zircon-type thorium silicate (110)/wurtzite-stannite Cu$_2$MgSiS$_4$ (110) heterostructure | r2SCAN+rVV10 with HSE06 band edges | valence band offset E$_v$(ThSiO$_4$) − E$_v$(Cu$_2$MgSiS$_4$): -3.25 eV | conduction band offset E$_c$(ThSiO$_4$) − E$_c$(Cu$_2$MgSiS$_4$): 0.442 eV
tetragonal copper indium sulfide (103)/anticotunnite cesium sulfide (100) heterostructure | r2SCAN+rVV10 with HSE06 band edges | valence band offset E$_v$(CuInS$_2$) − E$_v$(Cs$_2$S): 0.0219 eV | conduction band offset E$_c$(CuInS$_2$) − E$_c$(Cs$_2$S): -2.01 eV
cubic zirconia (110)/trigonal silica (01-11) heterostructure, fit 2 | r2SCAN+rVV10 with HSE06 band edges | valence band offset E$_v$(ZrO$_2$) − E$_v$(SiO$_2$): 0.598 eV | conduction band offset E$_c$(ZrO$_2$) − E$_c$(SiO$_2$): -2.27 eV
cubic aluminum phosphide (110)/cubic Ca$_3$SnO (110) heterostructure | r2SCAN+rVV10 with HSE06 band edges | valence band offset E$_v$(AlP) − E$_v$(Ca$_3$SnO): -2.38 eV | conduction band offset E$_c$(AlP) − E$_c$(Ca$_3$SnO): -0.360 eV
R-3m KLaS2(10-14) on Fd-3m Si(100) | r2SCAN+rVV10 with HSE06 band edges | valence band offset E$_v$(KLaS$_2$) − E$_v$(Si): -1.61 eV | conduction band offset E$_c$(KLaS$_2$) − E$_c$(Si): 0.716 eV
F-43m ZnSe(110) on I-42d AgGaSe2(101) | r2SCAN+rVV10 with HSE06 band edges | valence band offset E$_v$(ZnSe) − E$_v$(AgGaSe$_2$): -0.318 eV | conduction band offset E$_c$(ZnSe) − E$_c$(AgGaSe$_2$): 0.635 eV
R-3c AlF3(01-12) on Fm-3m RbBr(100) | r2SCAN+rVV10 with HSE06 band edges | valence band offset E$_v$(AlF$_3$) − E$_v$(RbBr): -5.71 eV | conduction band offset E$_c$(AlF$_3$) − E$_c$(RbBr): -0.328 eV
orthorhombic potassium trisulfide (110)/orthorhombic rubidium trisulfide (110) heterostructure | r2SCAN+rVV10 with HSE06 band edges | valence band offset E$_v$(K$_2$S$_3$) − E$_v$(Rb$_2$S$_3$): -0.108 eV | conduction band offset E$_c$(K$_2$S$_3$) − E$_c$(Rb$_2$S$_3$): -0.136 eV
α-CaF$_2$ (111)/hexagonal tungsten disulfide (0001) heterostructure | r2SCAN+rVV10 with HSE06 band edges | valence band offset E$_v$(CaF$_2$) − E$_v$(WS$_2$): -4.46 eV | conduction band offset E$_c$(CaF$_2$) − E$_c$(WS$_2$): 3.53 eV
P-3m1 Ge2As2Te5(0001) on P6322 BaAl2O4(0001) | r2SCAN+rVV10 with HSE06 band edges | valence band offset E$_v$(Ge$_2$As$_2$Te$_5$) − E$_v$(BaAl$_2$O$_4$): 2.31 eV | conduction band offset E$_c$(Ge$_2$As$_2$Te$_5$) − E$_c$(BaAl$_2$O$_4$): -2.88 eV
hexagonal Ba$_4$Ta$_2$O$_9$ (0001)/hexagonal CaIn$_2$P$_2$ (0001) heterostructure | r2SCAN+rVV10 with HSE06 band edges | valence band offset E$_v$(Ba$_4$Ta$_2$O$_9$) − E$_v$(CaIn$_2$P$_2$): -2.69 eV | conduction band offset E$_c$(Ba$_4$Ta$_2$O$_9$) − E$_c$(CaIn$_2$P$_2$): 1.77 eV
trigonal samarium oxysulfide (0001)/hexagonal tungsten diselenide (0001) heterostructure, fit 2 | r2SCAN+rVV10 with HSE06 band edges (remark: 4f levels left out) | valence band offset E$_v$(Sm$_2$O$_2$S) − E$_v$(WSe$_2$): -1.05 eV | conduction band offset E$_c$(Sm$_2$O$_2$S) − E$_c$(WSe$_2$): 1.47 eV
tetragonal CdZnTe$_2$ (100) [zincblende (110)]/monoclinic zirconium triselenide (001) heterostructure | r2SCAN+rVV10 with HSE06 band edges | valence band offset E$_v$(CdZnTe$_2$) − E$_v$(ZrSe$_3$): 0.558 eV | conduction band offset E$_c$(CdZnTe$_2$) − E$_c$(ZrSe$_3$): 1.14 eV
orthorhombic La$_3$TaO$_7$ (100)/cubic strontium titanate (100) heterostructure, fit 2 | r2SCAN+rVV10 with HSE06 band edges | valence band offset E$_v$(La$_3$TaO$_7$) − E$_v$(SrTiO$_3$): -0.0156 eV | conduction band offset E$_c$(La$_3$TaO$_7$) − E$_c$(SrTiO$_3$): 1.58 eV
hexagonal zinc oxide (11-20)/M'-type gadolinium tantalate (001) heterostructure | r2SCAN+rVV10 with HSE06 band edges (remark: 4f levels left out) | valence band offset E$_v$(ZnO) − E$_v$(GdTaO$_4$): 0.404 eV | conduction band offset E$_c$(ZnO) − E$_c$(GdTaO$_4$): -2.68 eV
P-3m1 CaMg2As2(10-11) on P-1 Mg2V2O7(010) | r2SCAN+rVV10 with HSE06 band edges | valence band offset E$_v$(CaMg$_2$As$_2$) − E$_v$(Mg$_2$V$_2$O$_7$): 3.81 eV | conduction band offset E$_c$(CaMg$_2$As$_2$) − E$_c$(Mg$_2$V$_2$O$_7$): 1.43 eV